DFT results

Within DFT (PBE), B6 Zr1 (space group Pm3̄m, cubic) is found to have a ρ_calc of 3.90 g/cc, a decomposition energy ΔEd (compound minus competing phases) of 413 meV per atom, an atomisation energy per atom of 6.27 eV per atom and an electronic DOS g(EF) of 0.26 per eV per atom.
Be7 Ni11 P2 (space group C2/m, monoclinic) was studied in r2SCAN meta-GGA, where its formation energy per atom equals -0.39 eV per atom.